Computed values

When La5Au3 (P63/mcm) is calculated with DFT-r2SCAN, the real dielectric function ε1(633 nm) is -14 and the imaginary relative permittivity (2nk) at 633 nm is 17.

We ran DFT-r2SCAN on monoclinic Ga3Au2Y (C2/m, monoclinic) and found that its real dielectric function ε1(633 nm) is -1.1 and its imaginary relative permittivity (2nk) at 633 nm is 26.

We ran DFT-r2SCAN on LaZr2Cu (P4mm) and found that its real dielectric function ε1(633 nm) is -7.8 and its imaginary relative permittivity (2nk) at 633 nm is 22.

When tetragonal CuCoSr2N (P4/mmm, tetragonal) is calculated with DFT-r2SCAN, the real dielectric function ε1(633 nm) is 2.0 and the imaginary relative permittivity (2nk) at 633 nm is 12.

When tetragonal Au4Ag5Pt (P4/mmm, tetragonal) is calculated with DFT-r2SCAN, the real dielectric function ε1(633 nm) is -14 and the imaginary relative permittivity (2nk) at 633 nm is 7.9.

When orthorhombic SnGaCu6 (Pmm2, orthorhombic) is calculated with DFT-r2SCAN, the real dielectric function ε1(633 nm) is -6.9 and the imaginary relative permittivity (2nk) at 633 nm is 4.3.

When tetragonal Pt4Rh4Ni (I4/mmm, tetragonal) is calculated with DFT-r2SCAN, the real dielectric function ε1(633 nm) is -26 and the imaginary relative permittivity (2nk) at 633 nm is 28.

When Sr3Pd4As4 (Immm) is calculated with DFT-r2SCAN, the real dielectric function ε1(633 nm) is 0.45 and the imaginary relative permittivity (2nk) at 633 nm is 8.8.

We ran r²SCAN+rVV10 on cubic Sr6Si2ON (Fm-3m, cubic) and found that its real dielectric function ε1(633 nm) is 8.4 and its imaginary relative permittivity (2nk) at 633 nm is 1.8.

When Sr2CuP2 (C2/m) is calculated with DFT-r2SCAN, the real dielectric function ε1(633 nm) is 13 and the imaginary relative permittivity (2nk) at 633 nm is 8.1.

When V4Mo4Cr (I4/mmm) is calculated with DFT-r2SCAN, the real dielectric function ε1(633 nm) is -0.38 and the imaginary relative permittivity (2nk) at 633 nm is 30.

We ran DFT-r2SCAN on tetragonal BiLa3O2 (I4/mmm, tetragonal) and found that its real dielectric function ε1(633 nm) is 4.9 and its imaginary relative permittivity (2nk) at 633 nm is 2.9.

When Ca3ZnGa2 (Cmmm) is calculated with DFT-r2SCAN, the real dielectric function ε1(633 nm) is -8.7 and the imaginary relative permittivity (2nk) at 633 nm is 12.

We ran DFT-r2SCAN on hexagonal In2Pd4YCa (P-6m2, hexagonal) and found that its real dielectric function ε1(633 nm) is -5.7 and its imaginary relative permittivity (2nk) at 633 nm is 8.1.

When tetragonal Rh5ZrSi (P4/mmm, tetragonal) is calculated with DFT-r2SCAN, the real dielectric function ε1(633 nm) is -1.2 and the imaginary relative permittivity (2nk) at 633 nm is 20.

We ran DFT-r2SCAN on orthorhombic Mo2W (Cmcm, orthorhombic) and found that its real dielectric function ε1(633 nm) is 4.1 and its imaginary relative permittivity (2nk) at 633 nm is 30.